First-principles data

Within r²SCANh, Ga3Al2As3P2 (Cm, No. 8) (+1.5% shear deformation between [001] and [010]) is found to have a theoretical band gap of 2.15 eV.